Simulation summary

At the HSE06-D3(BJ)//r2SCAN+rVV10 level, the etch step Cl2(g) → Cl (on 1 Hf and 1 O) + Cl (on 2 Hf), with the surface's Hf-O formed, and Hf-O parted (Cl2 breaking its Cl-Cl bond) on HfO2(001) (monoclinic phase, bare surface) (surface area of 1.06 nm² per cell) (remark: not checked against measurements; a barrierless path may exist; a higher saddle may lie on the way; the saddle covers only a later part of the step; the saddle covers only part of the step; the saddle may be that of another motion; the surface is metastable, as it has a lower form) shows an Eb,rev of 0.44 eV. According to HSE06-D3(BJ)//r2SCAN+rVV10, the reaction Si-H* + SiH3Me → Si-SiH2Me* + H2 (ligand exchange on a hydrogen-ended surface) on H:Si(100)-2×1 with both atoms of every dimer singly terminated (in-plane supercell area of 1.18 nm²) (remark: not checked against measurements; a lower path may exist; a state may be no true minimum) has a reverse activation energy relative to the adsorbed products of 2.44 eV. According to HSE06-D3(BJ)//r2SCAN+rVV10, the reaction O-H* + Si2Cl6 → O-Si(SiCl3)Cl2* + HCl (first ligand exchange; SiCl3 = trichlorosilyl) on hydroxylated m-ZrO2(-111) with 2.3 terminal OH, 2.3 bridging OH and 2.3 H2O per nm² (in-plane supercell area of 1.33 nm²) (remark: r2SCAN+rVV10 missed its lab check on barriers; a higher saddle may lie on the way; other bonds change too; the saddle covers only a later part of the step; the saddle covers only part of the step) has a reverse activation energy relative to the adsorbed products of 0.07 eV. According to HSE06, an O vacancy near the interface of SiO2 on Si-strained Si0.75Ge0.25(110) (0.1 Å into the Si0.75Ge0.25 from interface 1, total charge +1, reaction: Si-H-Si → Si-Si + H on a nearby anion) (remark: one path at one site in one model; the products have a lower arrangement; not checked against measurements) has an ETS − EFS of 1.61 eV and a reaction energy (negative = exothermic) of 0.27 eV. According to r2SCAN+rVV10, the etch step (*Ge)2Ge(OH)2 + H2O(g) + NH3(g) → (*Ge)Ge(OH)3 + *GeH + NH3(g) (H2O breaking the Ge-Ge back bond, with NH3 as the proton's relay; once the site has reacted with 1 H2O) on H-covered Ge(111) with one adatom bound to each topmost Ge (simulation cell of 1.25 nm²) (remark: this method missed its lab check on barriers; a higher saddle may lie on the way; the saddle covers only a later part of the step; the saddle covers only part of the step) has a reverse activation energy relative to the adsorbed products of 0.92 eV. At the r2SCAN+rVV10 level, the etch step (*N)2(*NH)Si(NH2) + HF(g) + HF(g) → (*N)2SiF(NH2)···*NH2 + HF(g) (HF adding across the Si-N back bond (to *NH), with a second HF as the proton's relay) on non-crystalline Si3N4 with surface concentrations [NH2] = 4.3 nm⁻² and [NH] = 4.3 nm⁻² (at the Si initially bound to N at 1.71, 1.71, 1.81 and 1.85 Å, lateral cell area 1.16 nm²) (remark: this method missed its lab check on barriers; a higher saddle may lie on the way; its edge-sharing tetrahedra may be unusually reactive; one patch of a glass that a learned potential made; one site of one small amorphous model; other bonds change too; the saddle covers only a later part of the step; the saddle covers only part of the step; the surface is metastable, as it has a lower form) shows a reverse activation energy relative to the adsorbed products of 2.55 eV. According to r2SCAN+rVV10, an O vacancy near the interface of SiO2 on Si-strained Si0.5Ge0.5(001) (0.9 Å into the Si0.5Ge0.5 from interface 1, total charge 0, reaction: Si-Si + HF → Si-F + H-Si) (remark: one path at one site in one model; not checked against measurements) has an ETS − EFS of 2.40 eV. According to HISS, a near-interface oxygen vacancy in the a-Al2O3/ZnO(11-20) stack (5.5 Å into the ZnO from interface 1, total charge +2, reaction: H in the O vacancy + H on a nearby anion → the vacancy + H2) (remark: one path at one site in one model; not checked against measurements) has an ETS − EFS of 0.47 eV. At the rev-vdW-DF2//r2SCAN+rVV10 level, the ligand transfer O* + SOF2 → O-SOF* + F*, which hands F to a top Mg atom (originally bonded to 5 O) on adsorbate-free MgO(100) (surface area of 1.41 nm² per cell) (remark: not checked against measurements; its electronic state is in doubt; other bonds change too; the saddle may be that of another motion) shows an Eb,rev of 0.94 eV. At the HSE06-D3(BJ)//r2SCAN+rVV10 level, the etch step (*NH)SiF(CH3)2 + HCl(g) → *NH2 + SiClF(CH3)2(g) (HCl breaking the last Si-N back bond) on α-cristobalite SiO2(101) with 4.9 single silanols per nm² (1.63 nm² cell) (remark: r2SCAN+rVV10 missed its lab check on barriers; a higher saddle may lie on the way; the saddle covers only a later part of the step; the saddle covers only part of the step) shows a reverse activation energy relative to the adsorbed products of 0.68 eV.